Simulation summary

[DFT-PBEsol] NiSb2Te4, freestanding sheet, +2% biaxial strain in its plane: work function φ = 4.4 eV
[DFT (LDA)] In2SSeTe, sheet (remark: doubtful): work function φ = 5.9 eV
[DFT-HSE06] ZrSiTe, freestanding sheet: work function φ = 4.7 eV
[DFT-PBEsol] SnTiSe2S2, freestanding sheet (remark: doubtful): work function φ = 6.0 eV